Simulation summary

Compound; Case; Functional; Remark; Result
clean Ta(110); ordered monolayer of the phosphonic acid C18H39O3P (R-PO(OH)2 → RPO3H* + ½ H2, R = octadecyl), 4.35 molecules per nm², 1 per cell; rev-vdW-DF2; -; "gauche defect count of the molecular tails 0 per cell; mean number of adsorbate–substrate bonds 2 per molecule; avg. bond length, adsorbate O to substrate Ta 2.13 Å"
bare monoclinic WO3(001); ordered monolayer of the carboxylic acid C5H10O2 (R-COOH → RCOO* + H*, R = butyl, H* on a surface anion), 3.69 molecules per nm², 2 per cell; rev-vdW-DF2; protons moved, so the layer isn't quite the equation's product; "gauche defect count of the molecular tails 0 per cell; mean number of adsorbate–substrate bonds 1 per molecule; avg. bond length, adsorbate O to substrate W 2.25 Å"
bare rutile SnO2(110); ordered monolayer of the thiol C4H10S (R-SH → RS* + H*, R = butyl, H* on a surface anion), 4.66 molecules per nm², 2 per cell; rev-vdW-DF2; "sensitive to the slab's thickness; the slab's gap closes, so charge may pass between its sides"; "gauche defect count of the molecular tails 0 per cell; mean number of adsorbate–substrate bonds 1 per molecule; avg. bond length, adsorbate S to substrate Sn 2.53 Å"
bare anatase TiO2(101); ordered monolayer of the phosphonic acid C11H25O3P (R-PO(OH)2 → RPO3H* + H*, R = undecyl, H* on a surface anion), 5.17 molecules per nm², 2 per cell; rev-vdW-DF2; protons moved, so the layer isn't quite the equation's product; "gauche defect count of the molecular tails 0 per cell; mean number of adsorbate–substrate bonds 1 per molecule; avg. bond length, adsorbate O to substrate Ti 2.06 Å"
bare Ru(0001); ordered monolayer of the thiol C10H5F17S (R-SH → RS* + ½ H2, R = 1H,1H,2H,2H-perfluorodecyl), 3.17 molecules per nm², 2 per cell; rev-vdW-DF2; -; "gauche defect count of the molecular tails 1 per cell; mean number of adsorbate–substrate bonds 3 per molecule; avg. bond length, adsorbate S to substrate Ru 2.36 Å"
clean Co(0001); ordered monolayer of the alkyne C14H26 (R-C≡CH → RCC* + ½ H2, R = dodecyl), 4.76 molecules per nm², 1 per cell; rev-vdW-DF2; -; "gauche defect count of the molecular tails 0 per cell; mean number of adsorbate–substrate bonds 6 per molecule; avg. bond length, adsorbate C to substrate Co 2.00 Å"
clean Cu(111); ordered monolayer of the carboxylic acid C13H26O2 (R-COOH → RCOO* + ½ H2, R = dodecyl), 3.64 molecules per nm², 1 per cell; rev-vdW-DF2; -; "gauche defect count of the molecular tails 0 per cell; mean number of adsorbate–substrate bonds 2 per molecule; avg. bond length, adsorbate O to substrate Cu 2.00 Å"
clean Ag(111); ordered monolayer of the thiol C8H18S (R-SH → RS* + ½ H2, R = octyl), 5.56 molecules per nm², 2 per cell; rev-vdW-DF2; without the metal adatoms that real thiolates bind; "gauche defect count of the molecular tails 0 per cell; mean number of adsorbate–substrate bonds 2.5 per molecule; avg. bond length, adsorbate S to substrate Ag 2.55 Å"
SiO₂(0001) (α-quartz, 9.7 geminal SiOH/nm²); ordered monolayer of the aminosilane C8H21NSi (O-H* + R-SiMe2(NMe2) → O-SiMe2R* + HNMe2, R = butyl), 3.25 molecules per nm², 2 per cell; rev-vdW-DF2; -; "gauche defect count of the molecular tails 0 per cell; mean number of adsorbate–substrate bonds 1 per molecule; avg. bond length, adsorbate Si to substrate O 1.69 Å"
bare Ir(111); ordered monolayer of the phosphonic acid C12H27O3P (R-PO(OH)2 → RPO3H* + ½ H2, R = dodecyl), 4.49 molecules per nm², 2 per cell; rev-vdW-DF2; -; "gauche defect count of the molecular tails 0 per cell; mean number of adsorbate–substrate bonds 2 per molecule; avg. bond length, adsorbate O to substrate Ir 2.19 Å"
bare (0001)-oriented α-Al₂O₃ substrate; ordered monolayer of the alcohol C4H10O (R-OH → RO* + H*, R = butyl, H* on a surface anion), 2.56 molecules per nm², 1 per cell; rev-vdW-DF2; -; "gauche defect count of the molecular tails 0 per cell; mean number of adsorbate–substrate bonds 1 per molecule; adsorbate–surface O–Al bond length 1.72 Å"
bare W(110); ordered monolayer of the alkyne C12H5F17 (R-C≡CH → RCC* + ½ H2, R = 1H,1H,2H,2H-perfluorodecyl), 2.36 molecules per nm², 1 per cell; rev-vdW-DF2; -; "gauche defect count of the molecular tails 0 per cell; mean number of adsorbate–substrate bonds 6 per molecule; avg. bond length, adsorbate C to substrate W 2.22 Å"
bare (001) surface of the monoclinic polymorph of HfO₂; ordered monolayer of the sulfonic acid C4H10O3S (R-SO3H → RSO3* + H*, R = butyl, H* on a surface anion), 3.79 molecules per nm², 1 per cell; rev-vdW-DF2; -; "gauche defect count of the molecular tails 0 per cell; mean number of adsorbate–substrate bonds 3 per molecule; avg. bond length, adsorbate O to substrate Hf 2.36 Å"
bare wurtzite ZnO(10-10); ordered monolayer of the phosphonic acid C4H11O3P (R-PO(OH)2 → RPO3H* + H*, R = butyl, H* on a surface anion), 3.98 molecules per nm², 2 per cell; rev-vdW-DF2; a proton has passed between the heads, so the equation gives their average form; "gauche defect count of the molecular tails 0 per cell; mean number of adsorbate–substrate bonds 1.5 per molecule; avg. bond length, adsorbate O to substrate Zn 1.93 Å"
pristine (100) face of TiN; ordered monolayer of the thiol C10H5F17S (R-SH → RS* + ½ H2, R = 1H,1H,2H,2H-perfluorodecyl), 3.74 molecules per nm², 2 per cell; rev-vdW-DF2; -; "gauche defect count of the molecular tails 0 per cell; mean number of adsorbate–substrate bonds 2 per molecule; avg. bond length, adsorbate S to substrate Ti 2.63 Å"
H-terminated Si(100)-(2×1) (one H per dimer atom); ordered monolayer of the alkyne C20H38 (Si-H* + R-C≡CH → Si-CH=CHR*, R = octadecyl), 3.38 molecules per nm², 2 per cell; rev-vdW-DF2; -; "gauche defect count of the molecular tails 0 per cell; mean number of adsorbate–substrate bonds 1 per molecule; avg. bond length, adsorbate C to substrate Si 1.88 Å"
pristine (10-10) face of AlN; ordered monolayer of the thiol C18H38S (R-SH → RS* + H*, R = octadecyl, H* on a surface anion), 2.59 molecules per nm², 2 per cell; rev-vdW-DF2; -; "gauche defect count of the molecular tails 0 per cell; mean number of adsorbate–substrate bonds 2 per molecule; avg. bond length, adsorbate S to substrate Al 2.50 Å"